compound; space group; case; method; remark; result
CoAl (cobalt monoaluminide); Pm3̄m, no. 221; in uniaxial strain normal to (110), lateral lattice held; r2SCAN meta-GGA; "not checked against measurements; run without spin, though a magnetic state lies lower at the highest stress; approximate; only a few wavevectors were tested"; "ideal strength (true stress, limited by elastic instability) 34.7 GPa; tensile engineering strain at first instability 14.3 %"
Ru (elemental ruthenium); Fm3̄m, no. 225; under a constant hydrostatic tension of 2 GPa, in tension along [100], other stresses relaxed, stress and strain counted from the hydrostatic state; r2SCAN meta-GGA; "not checked against measurements; approximate; only a few wavevectors were tested"; "Cauchy stress at the first lattice instability (soft-phonon type) 21.6 GPa; tensile engineering strain at first instability 6.8 %"